First-principles data

- amorphous InGaZnO4 quenched at 270 K/ps, In atom (bonded to 4 O at 2.02 to 2.13 Å), quenched structure 1, no defects: LAK on r2SCAN geometries (remark: such values missed their lab check, which had only other elements; a learned potential made the glass) ¹¹⁵In quadrupolar coupling constant C_Q -200 MHz